First-principles data

Within HSE06 on r2SCAN geometries, an O atom (neighbours In at 2.04 Å (which has 5 O), In at 2.07 Å (5 O), In at 2.13 Å (5 O); 3.8 Å from the defect) at an O vacancy with one H 2.2 Å away (charge -1; as H on metal; the missing O was bonded to 1 In, 1 Ga and 2 Zn; the metals nearest to the vacant site are Zn at 1.4 Å, Ga at 1.5 Å, Zn at 2.0 Å, In at 2.4 Å and Zn at 3.4 Å) in amorphous In-Ga-Zn oxide (In:Ga:Zn = 4:2:3) (remark: such values missed their lab check; a learned potential made the glass; it may ionize in a larger cell; metals trap two of the electrons, and in HSE06 such forms are almost never as stable as charge +1) is found to have a NQCC C_Q for ¹⁷O of 4.13 MHz and a η (EFG) of 0.71. Within RPBE ΔSCF on r2SCAN+rVV10 geometries, a C atom (in C4H12NSi; bonded to 3 H and Si) of reacted SiMe2(NMe2)2 (split into C4H12NSi (on Ta) and C2H6N (on Ta)) on bare θ-TaN(0001), ending in Ta (surface concentration Γ = 1.12 nm⁻²) (remark: not checked against measurements; the surface is metastable, as it has a lower form; other products may be lower; the hole is probably overscreened in this small cell) is found to have an E$_B$(C 1s) + Φ(adsorbate-free surface) − E$_B$(C 1s, C bonded to 3 H and Si in SiMe2(NMe2)2 gas) of -0.18 eV.